Task: estimate the r²SCAN result for Ta4CoAl (space group P4/mcc, tetragonal).
Answer: lattice constant a 6.249 Å, unit-cell edge length c 5.025 Å, theoretical density 13.70 g cm⁻³, mean NN distance 2.549 Å and minimum interatomic distance 2.513 Å

Q: What does r²SCAN+D3(BJ) give for Mo4ReS8Se2 (space group Cm, monoclinic)?
A: The lattice constant a is 5.545 Å, the b-axis length is 16.01 Å, the unit-cell edge length c is 6.472 Å, the theoretical density is 5.942 g cm⁻³, the mean NN distance is 2.404 Å and the β (conventional cell) is 106.8 °.

Q: What does GGA-PBEsol give for La on the Np site in NpNi2 (space group C2/m, monoclinic) (1 in 12)?
A: The lattice constant a is 8.472 Å, the b-axis length is 4.892 Å, the unit-cell edge length c is 4.937 Å, the average bond length at the dopant site (16 nearest neighbors) is 2.963 Å and the volume change per atom is 1.222 %.

Q: What does HSE06+D3 give for SbS2 (space group C2/m)?
A: The lattice constant a is 15.17 Å, the b-axis length is 3.892 Å, the unit-cell edge length c is 11.83 Å and the β (conventional cell) is 123.4 °.

Q: What does r²SCAN give for ScPd2Cu (space group I4/mmm, tetragonal)?
A: The lattice constant a is 4.069 Å, the unit-cell edge length c is 7.326 Å, the theoretical density is 8.801 g cm⁻³, the mean NN distance is 2.737 Å and the minimum interatomic distance is 2.737 Å.

Task: estimate the r²SCAN result for Al substituting for As (site 2 of 3) in La2Co3CuAs4 (space group P-4m2) (12.5% Al).
Answer: lattice constant a 4.192 Å, unit-cell edge length c 9.760 Å, average bond length at the dopant site (4 nearest neighbors) 2.408 Å and volume change per atom -0.246 %

Task: estimate the r²SCAN result for Ta on the Zr site (site 2 of 3) in Zr3W3Al2C4 (space group P3m1, trigonal) (1 in 12).
Answer: lattice constant a 3.137 Å, unit-cell edge length c 19.16 Å, average bond length at the dopant site (6 nearest neighbors) 2.253 Å and volume change per atom -0.710 %

Task: estimate the r²SCAN result for Ti4Nb3N7 (space group C2/m).
Answer: lattice constant a 10.10 Å, b-axis length 3.026 Å and unit-cell edge length c 9.228 Å

Q: What does HSE give for Ba3Sc4O9 (space group R-3m, rhombohedral)?
A: The lattice constant a is 5.779 Å and the unit-cell edge length c is 23.80 Å.

Task: estimate the GGA-PBEsol result for Sn substituting for In (site 6 of 6) in IrIn6Se2S (space group P1) (5.56% Sn).
Answer: lattice constant a 6.656 Å, b-axis length 6.724 Å, unit-cell edge length c 7.614 Å, average bond length at the dopant site (4 nearest neighbors) 2.652 Å and volume change per atom 1.313 %

Q: What does r²SCAN give for MgCdZn2Te4 (space group I-42m, tetragonal)?
A: The lattice constant a is 6.284 Å and the unit-cell edge length c is 12.74 Å.

Q: What does GGA-PBEsol give for BaEuFe2O5 (space group P4/mmm, tetragonal) (remark: not the ground state)?
A: The lattice constant a is 3.860 Å and the unit-cell edge length c is 7.373 Å.